Computed values

[PBEsol] LiVF₆ (C2/m, #12), uniaxial strain ε = +1.2% along [001] (remark: without LO-TO splitting): top zone-centre optical mode = 674 cm^-1
[PET-OMAD-S (machine-learned potential)] Y₂ScAl₆ (P6/mmm, #191) (remark: without LO-TO splitting): top zone-centre optical mode = 400 cm^-1